Calculated properties

formula & symmetry & method & bulk modulus [GPa] \\
\hline
Cu$_3$SrO$_4$ & #65 & MACE-MPA-0 (machine-learned potential) & 74 \\
AgNaC$_2$ & #123 & vdW-DF2 & 36 \\
Cs2LiRhBr6 & P-3m1 & PBEsol & 11 \\
NbTaTiC$_3$ & #99 & PET-OMat-S (machine-learned potential) & 284 \\